Calculated properties

Ru interstitial in a-ZrSiO4, in the 0 charge state, mean over the most stable site of each cell
functional: r2SCAN+rVV10 on r2SCAN geometries
remark: not checked against measurements; a learned potential made the glass
solution energy referenced to bulk Ru: 3.13 eV
solution energy relative to a free Ru atom: -3.54 eV

a-Ga-Zn-O (cation ratio Ga:Zn = 1:1), O atom (neighbours Ga at 1.87 Å (which has 5 O), Zn at 1.94 Å (4 O), Ga at 2.07 Å (5 O), Zn at 2.21 Å (5 O)), non-defective cell, melt-quench realization 8, spectrum broadened by 1 eV, photon energies calibrated using the experimental ZnO peak
functional: LAK with a full core hole on r2SCAN geometries
remark: such values missed their lab check; a learned potential made the glass
leading-edge position of the O K-edge XAS at σ_abs = 0.25 Mb: 532.23 eV
center of mass of the O K-edge XAS spectrum between 528 and 548 eV: 539.08 eV
O K-edge NEXAFS peak position (1st of 3): 534.3 eV
energy of the 2nd of 3 peaks in the O K-edge XANES: 538.4 eV
energy of the 3rd of 3 peaks in the O K-edge XAS spectrum: 542.0 eV

MgF2(110) surface, ligand transfer F* + In(CH3)3 → CH3* + InF(CH3)2, which hands CH3 to a top Mg atom (originally bonded to 5 F), surface unit cell of 1.58 nm²
functional: RPBE//r2SCAN+rVV10
remark: not checked against measurements
reactant adsorption energy before reaction (negative means binding): 0.31 eV

hydroxylated bixbyite In2O3(111) (3.4 bridging OH nm⁻²), reaction O-Sn(OMe)3* + H2O → O-Sn(OH)(OMe)2* + MeOH (co-reactant's ligand exchange; following O-H* + Sn(OMe)4 → O-Sn(OMe)3* + MeOH; the grafted Sn is bonded to two O of the surface), surface cell area 1.78 nm²
functional: HSE06-D3(BJ)//r2SCAN+rVV10
remark: r2SCAN+rVV10 missed its lab check on barriers; the barrier may be largely the molecule's release from another site
activation barrier relative to the adsorbed state: 1.02 eV
saddle-point energy relative to the separated reactants: -0.18 eV
backward barrier from the adsorbed products: 0.04 eV
overall activation energy, largest rise from any state to a later one, with desorption included: 1.32 eV

hafnium oxide (HfO2) in Pca2_1, C_O–C_O, charge 0, at a 4-fold site of O, C1 symmetry, atom: one of the defect's two C, with 1 C and 4 Hf as neighbours
functional: r2SCAN
largest principal self-force constant with all other atoms frozen: 46.3 eV/Å²
middle eigenvalue of the on-site force-constant matrix with all other atoms held fixed: 24.3 eV/Å²
on-site IFC (softest axis, other atoms fixed): 8.16 eV/Å²

H_i near a-SiO2 on β-Ga2O3(-201), 5.9 Å from interface 2 in a-SiO2, bonded to 1 O for q = +1 and to 1 Si for q = -1
functional: HSE06
remark: one site in one model
net magnetic moment (spin only) in charge state 0: 1 Bohr magnetons
atomic charge of H in the intrinsic atomic orbital basis, charge state 0: 0.01 e
largest Hirshfeld atomic magnetic moment, on H, in charge state 0: 0.84 Bohr magnetons

Ru(Me-amd)2(CO)2 adsorbed on Ru/Si-terminated CsCl-type RuSi(110), Me-amd: N,N'-dimethylacetamidinate
functional: rev-vdW-DF2
shortest bond between an Ru atom of the adsorbate and an Ru atom of the surface: 3.03 Å
minimum bond length from adsorbed-species nitrogen to surface ruthenium: 2.29 Å
minimum bond length from adsorbed-species carbon to surface ruthenium: 1.97 Å
longest C-C bond length in the adsorbate: 1.50 Å

zincblende ZnS, B_i, lowest-energy structure on the migration pathway
functional: r2SCAN
remark: a rival form or path lies close; not checked against measurements
relaxation volume of the defect with charge -1, electron chemical potential at the VBM: 17.9 Å3
relaxation volume of the defect with charge -1, electron chemical potential at the CBM: 8.5 Å3

bare cubic TaN(100), distorted, C atom (bonded to N and 5 Ta of the surface) of reacted CF2 (split into C (on N and Ta) and 2 × F (on Ta)), coverage 0.65 per nm²
functional: RPBE ΔSCF on r2SCAN+rVV10 geometries
remark: not checked against measurements; the thin slab distorts; the surface is metastable, as it has a lower form; the slab is probably too thin, so it may be 0.4 eV off; other products may be lower
shift in C 1s core ionisation energy (binding energy plus adsorbate-free surface work function) relative to carbon attached to 2 F in CF2 gas: -10.52 eV

Cu adatom on monolayer WSe2, biaxial tensile strain ε = 1.5%, single-adatom limit
functional: HSE06+D3(BJ)//r2SCAN+rVV10
remark: the same calculation in r2SCAN+rVV10 missed its lab check on metal adatoms
adsorption energy referenced to the isolated gas-phase atom (negative if bound): -1.095 eV

gaseous Zn(MeCp)2, name: bis(methylcyclopentadienyl)zinc
functional: binary-encounter-Bethe (BEB) theory on G0W0 levels//ωB97X-D3(BJ)
remark: not checked against measurements
total electron-impact ionization cross section at 8 eV: 0.0982 Å²
total electron-impact ionization cross section at 10 eV: 1.36 Å²
total electron-impact ionization cross section at 12 eV: 2.87 Å²
total electron-impact ionization cross section at 15 eV: 6.36 Å²
total electron-impact ionization cross section at 20 eV: 13.1 Å²
total electron-impact ionization cross section at 30 eV: 22.9 Å²

amorphous SiO2 with 4.1×10¹⁴ F atoms/cm², etch step (*O)2SiF2 + CF3(g) → (*O)SiF2• + *OCF3 (CF3• breaking the Si-O back bond, from the O side; once the site has reacted with 1 HF), bonded neighbors of one Si in the initial state: F (1.56 Å), F (1.57 Å), O (1.60 Å), O (1.60 Å), lateral cell area 1.45 nm²
functional: ωB97M-V//r2SCAN+rVV10 with a CCSD(T) cluster correction
remark: this method missed its lab check on barriers; a structure isn't fully relaxed; one patch of a glass that a learned potential made; one site of one small amorphous model; semilocal DFT tends to lower or remove radicals' barriers; the surface is metastable, as it has a lower form
transition-state energy vs. reactants at infinite separation: 3.67 eV

the aqueous cleavage of the Si-Si bond of SiH3-SiH3 (a cluster model of silicon) by F⁻, 1 further explicit water, etchant at 1 mol/L, associative path
functional: LC-ωPBE-D3(BJ)/SMD//B3LYP-D4
remark: this method missed its lab check; in ωB97M-V/SMD it lies below a neighboring minimum, so is no barrier from that side; with so few waters the separated reactants lie too high, so the etchant seems too reactive
Gibbs free energy of the first transition state (Si-F bond formation) relative to the separated reactants at 25 °C: 26.8 kJ mol⁻¹

a-Ga-Zn-O (cation ratio Ga:Zn = 2:1), O atom (bonded to 2 Ga and 1 Zn at 1.81 to 1.92 Å), defect-free, melt-quenched sample 7
functional: HSE06 on r2SCAN geometries
remark: such values missed their lab check; a learned potential made the glass
C_Q(¹⁷O): 6.13 MHz

diamond (C), Ag_C, charge -2, spin 1/2, about Cs symmetry, nucleus: C with 4 C at 1.52 to 1.55 Å, 2.31 Å from the atom with the most spin
functional: HSE06
isotropic ¹³C hyperfine coupling constant: 30.0 MHz
dipolar ¹³C hyperfine coupling constant T (A∥ = a_iso + 2T): 2.97 MHz
spin density integrated over the atom's Voronoi cell: 0.025 electrons
s-orbital spin population in the atom's PAW sphere: 0.004 electrons
site-projected net spin of p character (PAW sphere): 0.014 electrons

adsorbate-free Al(111) surface, ordered monolayer of the carboxylic acid C9H18O2 (R-COOH → RCOO* + ½ H2, R = octyl), 1-molecule cell, 3.63 molecules/nm²
functional: r2SCAN+rVV10 on rev-vdW-DF2 geometries
remark: not checked against measurements
work function of the unfunctionalized surface: 4.17 eV

CH3CH2I adsorbed on Mo(110) precovered with 5.3 Br per nm², 1.12 nm² cell
functional: rev-vdW-DF2
remark: this method missed its lab check on clean surfaces
adsorbate binding energy (negative = attractive): -0.89 eV
adsorption energy difference from the bare surface (positive if weaker): 0.51 eV

first transition state in the aqueous oxidation of the Si-Si bond of Si(OH)3-SiH2OH (a cluster model of silicon) by peracetic acid, 3 further explicit waters, etchant at 1 mol/L, multistep oxidation; at this point: Si-O forms
functional: ωB97M-V/SMD//B3LYP-D4
Wiberg bond order (WBO) of the silicon–silicon bond to the leaving group: 0.85
central Si atomic charge (IAO): 1.53 e
charge of the departing Si atom in the intrinsic atomic orbital basis: 0.73 e

surface-hydroxylated m-ZrO2(001) (7.5 OH_br/nm²), C atom (in C6H16HfN2; bonded to 3 H and C; C-C 1.53 Å) of the adsorbed product of the step O-H* + O-Hf(NEtMe)3* → (O)2Hf(NEtMe)2* + HNEtMe (earlier: Hf(NEtMe)4 binds at O-H and loses NEtMe as HNEtMe), surface coverage 0.93 nm⁻²
functional: r2SCAN ΔSCF on r2SCAN+rVV10 geometries
remark: its lab check passed, but had no case like this; the product may have lower forms
C 1s binding energy (referenced to the vacuum level of the adsorbate-free surface, calibrated to one measured line): 289.39 eV

Ga2O3 in non-crystalline form, reaction Ga-O + NH3 → Ga-NH2 + H-O of one molecule with one Ga-O bond, one scissile bond of 1.78 Å selected for a low-lying transition state, with 4 O around the target Ga and 2 Ga around the leaving O, whose other bond is at 140° to it
functional: PBE0-D3(BJ) on r2SCAN+rVV10 geometries
remark: a learned potential made the glass
calculated zone-centre energy gap of the cell prior to the molecule's arrival: 4.38 eV
calculated zone-center band gap of the supercell with the intact molecule next to the reaction site: 4.45 eV

polar Pca2_1 Hf0.5Zr0.5O2(001) slab between the (110) faces of two tungsten electrodes shorted together, 8 cation planes thick, ordered alloy, bcc W strained to fit the film, abrupt single-domain model, polarization counted from cubic fluorite, with 1/2 O added and 1/2 H added for each outermost cation at its top interface, at the top electrode
functional: RPBE on r2SCAN+rVV10 geometries
remark: the same calculation in r2SCAN+rVV10 missed its lab check; includes any change in the interface's bonding
switching-induced shift of the electron injection barrier (P away from minus toward the electrode): -0.11 eV

bare (110) surface of RuAl, ordered monolayer of the sulfonic acid C10H5F17O3S (R-SO3H → RSO3* + ½ H2, R = 1H,1H,2H,2H-perfluorodecyl), 2-molecule cell, 3.19 molecules/nm²
functional: rev-vdW-DF2
remark: r2SCAN+rVV10's magnetism here may be an artefact
number of gauche dihedrals in the tail chains: 0 per cell
average number of bonds anchoring the adsorbate to the surface: 2.5 per molecule
avg. bond length, adsorbate O to substrate Ru: 2.21 Å
bond length between the molecule's anchoring O atom and the substrate Al: 2.00 Å

the reaction SiH3CH3* → CH3* + SiH3* on Si-terminated C54-TiSi2(111) precovered with 4.4 CH3CH(CH3)O per nm², 1.36 nm² cell
functional: RPBE//rev-vdW-DF2
remark: the layer has a lower arrangement that the search missed; the surface itself rearranges; counts from the reactant's rearranged layer; the top may be too high, as its layer is in a higher form than the reactant's; the search may have missed a lower arrangement of the layer
transition-state energy relative to the gas-phase reactant: 2.63 eV

amorphous InGaZnO_x (In/Ga/Zn molar ratio 4/2/3), O atom (neighbours In at 2.07 Å (which has 5 O), In at 2.10 Å (6 O), In at 2.17 Å (6 O)), non-defective cell, melt-quench realization 5, spectrum broadened by 1 eV, photon energies calibrated using the experimental ZnO peak
functional: r2SCAN with half a core hole
remark: such values missed their lab check; a learned potential made the glass
leading-edge position of the O K-edge XAS at σ_abs = 0.25 Mb: 531.00 eV
center of mass of the O K-edge XAS spectrum between 528 and 548 eV: 538.33 eV
O K-edge NEXAFS peak position (1st of 2): 533.2 eV
energy of the 2nd of 2 peaks in the O K-edge XANES: 539.1 eV

thermal ALD of rhodium films on the (211) surface of rhodium from successive pulses of (η5-C5H5)Rh(CO)2, O3 and H2, doses: 10 Pa for 2 s then 100 Pa for 10 s then 100 Pa for 10 s, with 5 s purges
functional: a mean-field microkinetic model on r2SCAN+rVV10//rev-vdW-DF2 (worse than guessing on published processes)
remark: this model missed its lab check; every site acts as a step edge in the model; the precursor already loosens a ligand as it lands; the model has no sink for the precursor's carbon, so any that stays limits growth; saturation is unsure, as dense layers rebuild the surface; the slab's lower magnetic state isn't used
bottom of the ALD process temperature window, scan of 50–400 °C: 150 °C

ordered Ga0.5Al0.5Sb in P-4m2, Bi_Ga, ordered alloy
functional: r2SCAN+rVV10 with HSE06 band edges
remark: a charge may not be stable
highest stable charge q: 2 e

Al4Sb3As in P-43m, Ba on Al's site, an ordered alloy
functional: r2SCAN+rVV10 with HSE06 band edges
remark: such peaks were too low in GaN; this method missed its lab check on levels
Eem (radiative e⁻ capture, initial charge 0): 0.59 eV

aqueous conversion of [Zr(C2H5O2)(OH)(H2O)5]²⁺ (capped octahedral, singlet, ligand bound by 1 alcohol O, protonated at alcohol O) to [Zr(C2H5O2)(OH)(H2O)6]²⁺ (square antiprismatic, singlet, ligand bound by 1 alcohol O, protonated at alcohol O), balanced by liquid water; ligand, in any protonation state: ethylene glycol
functional: ωB97M-V/SMD//B3LYP-D4 with 12 explicit outer waters and a learned potential's vibrations
remark: not checked against measurements; unsure by about 10 kJ/mol
standard Gibbs energy difference (products − reactants) at 25 °C: 30.0 kJ mol⁻¹

CdSe in F-43m, in shear on (111) along [11-2], other stresses relaxed
functional: HSE06 on r2SCAN geometries
remark: the same calculation in r2SCAN missed its lab check; another distortion may set in much earlier
ideal shear strength (estimated at the r2SCAN peak strain): 2.48 GPa

bare (100) surface of MgO, ordered monolayer of C6H6O (R-OH → RO* + H*, R = phenyl, H* on a surface anion), 2-molecule cell, 3.79 molecules/nm²
functional: optB88-vdW on rev-vdW-DF2 geometries
remark: this kind of calculation missed its lab check; such changes were mostly too negative; protons moved, so the layer isn't quite the equation's product
change in work function after coating, taken as the vacuum-level step with band bending neglected: 0.69 eV

amorphous InGaZnO_x (In/Ga/Zn molar ratio 5/1/6), O atom (bonded to 2 In and 1 Zn; 2.99 Å from the defect) at an O vacancy with one H 2.7 Å away (charge -1; as H on metal; the missing O was bonded to 2 In and 2 Zn; the metals nearest to the vacant site are In at 1.7 Å, Zn at 1.9 Å, In at 2.0 Å, Zn at 2.7 Å and Ga at 3.6 Å)
functional: r2SCAN
remark: not checked against measurements; a learned potential made the glass; it may ionize in a larger cell; metals trap two of the electrons, and in HSE06 such forms are almost never as stable as charge +1; without the cell's charged background, about 0.2 eV higher per unit of positive charge; with the core hole its sign may differ
initial-state oxygen 1s core-electron binding energy minus its mean value in the film without defects: -0.25 eV
ΔEB(O 1s, initial state) with respect to the same site in the defect-free cell: -0.32 eV

reaction Hf(NH3)Cp2Cl* → Hf(NH2)Cp2Cl* + H* on Hf/N-terminated HfN(100)
functional: harmonic transition-state theory on r2SCAN+rVV10//rev-vdW-DF2
remark: the same calculation in rev-vdW-DF2 missed its lab check on barriers
log10(k1/s⁻¹), forward step, T = 200 °C: 4.8
log10(k1/s⁻¹), forward step, T = 300 °C: 6.3
log10(k1/s⁻¹), forward step, T = 400 °C: 7.3
log10 of the backward rate constant in site⁻¹ s⁻¹ at 300 °C and unit coverages: -19.0